DFT results

[rev-vdW-DF2] the reaction N2H4* + Br* → NH2NH* + HBr* on Mo(110) precovered with 3.6 Br per nm², 1.12 nm² cell (remark: not checked against measurements): ΔE of reaction with adsorbates at infinite separation = 1.31 eV